Calculated properties

Ir(111) surface with a 1/4 ML (2×2) oxygen overlayer in fcc hollow sites, surface Ir atom (bonded to 9 Ir, and to C of the adsorbate; 1.1 Å below the adsorbate-free surface's top heavy atom) beside intact adsorbed RuCp2, surface coverage 0.98 nm⁻² by r2SCAN ΔSCF on r2SCAN+rVV10 geometries (remark: its lab check passed, but had no case like this; partly dissociated, with a bond stretched by over 18%) => core-level Ir 4f7/2 binding energy (from the Fermi level, calibrated to one measured line) 60.48 eV, core-level Ir 4f7/2 binding-energy shift (relative to the substrate's own line) -0.33 eV, initial-state part of the Ir 4f7/2 shift (relative to the substrate's own line) -0.52 eV, final-state (screening) part of the Ir 4f7/2 shift (relative to the substrate's own line) 0.19 eV